DFT results

* amorphous In-Ga-Zn oxide (In:Ga:Zn = 3:2:1), O atom (bonded to 3 In and 1 Zn at 2.07 to 2.29 Å), defect-free, quenched sample 6: r2SCAN with semicore states (remark: such values missed their lab check; a learned potential made the glass) ¹⁷O quadrupolar coupling constant C_Q 1.97 MHz
* (112̄0) face of alpha-AlF₃, ligand transfer F* + SiCl2(CH3)2 → Cl* + SiFCl(CH3)2, which hands Cl to a top Al atom (originally bonded to 5 F), 1.39 nm² supercell: HSE06-D3(BJ)//r2SCAN+rVV10 (remark: not checked against measurements) ΔE of the deepest bound state found vs. the separated reactants -1.46 eV, ΔE_rxn from the most strongly bound state found to the separated products 1.27 eV
* the reaction Ir(EtCp)(cod)* → Ir(cod)* + (EtCp)* on Ir(100), cod: 1,5-cyclooctadiene: optB88-vdW//rev-vdW-DF2 (remark: the same calculation in rev-vdW-DF2 missed its lab check; DFT didn't follow the whole path) intrinsic activation energy of the surface step, from the adsorbed reactant 0.20 eV, apparent activation energy relative to the gas-phase reactant -1.63 eV
* gas-phase oxidative addition Ru(chd)(CO)2 + H2S → RuH(chd)(SH)(CO)2, chd: 1,3-cyclohexadiene: transition-state theory with Eckart tunneling on r2SCAN-D4//ωB97X-D3(BJ) (remark: the same calculation in ωB97M-V missed its lab check on rates; overstated, as the saddle lies below the reactants; may be far slower at low pressure) log10 k at 100 °C (high-pressure limit, k in cm³ molecule⁻¹ s⁻¹) -10.0, log10 k at 200 °C (high-pressure limit, k in cm³ molecule⁻¹ s⁻¹) -10.8, log10 k at 300 °C (high-pressure limit, k in cm³ molecule⁻¹ s⁻¹) -11.3, log10 k at 400 °C (high-pressure limit, k in cm³ molecule⁻¹ s⁻¹) -11.6